Calculated properties

With r2SCAN+rVV10 shifted to the HSE06 gap, we obtain for orthorhombic Cu2 I4 Rb1 Tl1 (space group I222, orthorhombic) an index of refraction for a-polarized light (589 nm) of 2.24, a RI at 589 nm (along b) of 2.19 and a refractive index along the c axis at 589 nm of 2.19.

Calculations on V6O5F19 (space group P1) with r2SCAN+U+rVV10 yield a ΔE_f of -2.7 eV atom⁻¹.

Calculations on ScZrAuZn (space group Pmm2) with r2SCAN yield an average Sc Bader charge of 1.55 e, an average Zr Bader charge of 1.26 e, an average Au Bader charge of -1.69 e and an average Zn Bader charge of -1.13 e.

Calculations on Ba2Sr2Pt (space group P4/mmm) with r2SCAN yield a λ at the reflectance dip of 450 nm and a reflectivity at the dip of 24 %.

With r2SCAN, we obtain for SrAu5Sb2 (space group Immm) a mean atoms-in-molecules (AIM) basin volume for Sr of 19.9 Å³, a mean atoms-in-molecules (AIM) basin volume for Au of 23.4 Å³ and a mean atoms-in-molecules (AIM) basin volume for Sb of 23.8 Å³.

With HSE06, we obtain for monoclinic C4 Cs1 K1 N4 Ni1 (space group C2/c, monoclinic) a calculated minimum direct energy gap of 5.20 eV and a calculated energy gap including spin-orbit interaction of 5.16 eV.

Calculations on hexagonal As3 Cl1 O12 Sr5 (space group P63/m, hexagonal) with r2SCAN yield an electron effective mass in the ab plane of 0.44 m_e and a m_e* along c of 0.51 m_e.

With r2SCAN, we obtain for hexagonal Nb2 Ti1 Zn6 (space group P6/mmm, hexagonal) a nearest-neighbour Zn–Zn distance of 2.42 Å, a distance between the nearest titanium and zinc atoms of 2.84 Å and a distance between the nearest niobium and zinc atoms of 2.85 Å.

With r2SCAN+U, we obtain for triclinic La4 Mg1 Mo2 O12 (space group P-1, triclinic) an average La Bader charge of 2.17 e, an average Mg Bader charge of 1.76 e, an average Mo Bader charge of 2.59 e and an average O Bader charge of -1.30 e.

With r2SCAN+U, we obtain for Na2Ca2NpO6 (space group C2/m) a depth of the opposite-spin VBM below the overall VBM of 0.06 eV and an opposite-spin conduction band edge above the CBM of 0.12 eV.

With r2SCAN+rVV10, we obtain for triclinic C16H8F3NS3 (space group P-1, triclinic) a distance between the nearest carbon and hydrogen atoms of 1.08 Å, a distance between the nearest carbon and nitrogen atoms of 1.31 Å, a distance between the nearest carbon and fluorine atoms of 1.34 Å, a nearest-neighbour C–C distance of 1.38 Å and a distance between the nearest carbon and sulfur atoms of 1.71 Å.

With r2SCAN, we obtain for monoclinic Ca8 Mg2 Ni1 (space group C2/m, monoclinic) an average Ca Bader charge of 1.08 e, an average Mg Bader charge of -2.59 e and an average Ni Bader charge of -3.47 e.

With r2SCAN, we obtain for SrPd3Tl2 (space group P6/mmm) an unscreened Drude plasma energy of 5.01 eV, a minimum principal-axis bare plasma energy ħω_p,min of 2.83 eV, a lowest plasmon excitation energy of 10.86 eV, a localized surface plasmon resonance quality factor −ε_1/ε_2 at 633 nm of 0.42, a fraction of incident sunlight absorbed by an opaque specimen of 38 % and a daylight transmittance of a 10 nm film of 33 %.

Calculations on triclinic N2 Na4 O2 W1 (space group P-1, triclinic) with r2SCAN shifted to the HSE06 gap yield a refractive index at 589 nm in a direction 33° from the b axis of 1.79, a n (λ = 589 nm, E at 30° to c) of 1.90 and a refractive index at 589 nm in a direction 51° from the a axis of 2.02.

Calculations on orthorhombic Cl1 F8 Ta1 (space group Pcca, orthorhombic) with r2SCAN+rVV10 yield a hole effective mass along a of 14 m_e, a hole effective mass along [010] of 30 m_e and a c-axis hole mass m_h,c of 43 m_e.

Calculations on monoclinic C13H17BrN2O (space group P21, monoclinic) with r2SCAN+rVV10 shifted to the HSE06 gap yield a direct-transition absorption onset at α = 1 × 10⁴ cm⁻¹ of 4.79 eV, a calculated absorption edge offset above E_g of 0.02 eV, a direct-transition absorption onset at α = 10 × 10⁴ cm⁻¹ of 4.94 eV, a 589 nm absorption coefficient due to k-conserving transitions of 0.00 per μm and a maximum theoretical PV efficiency for a 0.5-micrometer-thick absorber (direct absorption only) of 0.0 %.